DFT results

r2SCAN+rVV10 gives the band of the O-H stretch of weakly hydrogen-bonded OH bonded to Si (2 modes per cell) at the reacting site before the step O-HfCl3* + HCOOH → O-HfCl2(O2CH)* + HCl (earlier: HfCl4 binds at O-H and loses Cl as HCl) on α-cristobalite SiO2(101) with 4.9 single silanols per nm² (1.6 nm² cell) a mean length of the bonds involved in the stretch of 0.963 Å, a Cartesian spring constant between the bonded atoms along the internuclear axis of 49.1 eV/Å² and a d(H···Cl/O) of 2.54 Å.